amorphous Ta50Si20N30 with one Ta atom replaced by Zr, site average by PBEsol on r2SCAN geometries (remark: not checked against measurements; a learned potential made the glass; some hops end in hardly any well; sites were chosen for an easy hop of the host's atom) → activation barrier for a jump into an adjacent vacant Ta site 1.28 eV
Ru on Ta's site in amorphous Ru50Ta50, mean over sites by RPBE on r2SCAN geometries (remark: not checked against measurements; a learned potential made the glass; only 1 site gave a value; sites were chosen for an easy hop of the host's atom) → activation barrier for a jump into an adjacent vacant Ta site 1.32 eV
amorphous Ta4N with one Ta atom replaced by P, site average by RPBE on r2SCAN geometries (remark: not checked against measurements; a learned potential made the glass; some hops don't start from their lowest state; some hops end in hardly any well; sites were chosen for an easy hop of the host's atom) → activation barrier for a jump into an adjacent vacant Ta site 1.69 eV